{"formula": "rhombohedral YSbO3", "sg": "R3m, no. 160", "xc": "CAM-B3LYP", "calculated band gap [eV]": 7.8}
{"formula": "trigonal BeZn2Se2Te", "sg": "P3m1, no. 156", "xc": "BEEF-vdW", "formation energy [eV per atom]": -0.6}
{"formula": "trigonal HfPt4Se9Te", "sg": "P3m1, no. 156", "xc": "optB88-vdW", "formation energy [eV per atom]": -0.5}
{"formula": "CsRb2Au3Bi2", "sg": "R-3m", "xc": "SCAN", "formation energy [eV per atom]": -0.5}
{"formula": "rhombohedral InGa2BP4", "sg": "R3m, no. 160", "case": "(0001) in-plane biaxial strain of -0.5%", "xc": "HSE06", "volume [Å³ per atom]": 19}
{"formula": "Hg2Zn2Se3S", "sg": "C2", "xc": "PBEsol", "volume [Å³ per atom]": 24}
{"formula": "orthorhombic K2PdS2", "sg": "Cmc2_1, no. 36", "xc": "r2SCAN", "volume [Å³ per atom]": 25}
{"formula": "tetragonal Pd2InSn", "sg": "P4/mmm, no. 123", "case": "using the Pd2InAl cell parameters", "xc": "r2SCAN", "density of states within about 0.2 eV of the Fermi level [states/eV per atom]": 0.275, "Drude plasma energy (mean over directions) [eV]": 6.977, "Drude plasma energy (in the basal plane) [eV]": 7.072, "resistivity times mean free path, ρλ (mean over directions) [10⁻¹⁶ Ω m²]": 10.81, "resistivity times mean free path, ρλ (in the basal plane) [10⁻¹⁶ Ω m²]": 10.31, "resistivity times mean free path, ρλ (along c) [10⁻¹⁶ Ω m²]": 11.95}